r2SCAN predicts that Lu2AuZn (Pm, monoclinic) has an average of the 7 shortest interatomic distances from the Lu site of 2.975 Å. r2SCAN predicts that Lu2C3N6 (C2/m, monoclinic) has an average of the 7 shortest interatomic distances from the Lu site of 2.380 Å.